Within r2SCAN+rVV10, trigonal Sn2GeSe3 (P3m1) is found to have a Ge–Se nearest-neighbor distance of 2.72 Å and a Sn–Se nearest-neighbor distance of 2.84 Å.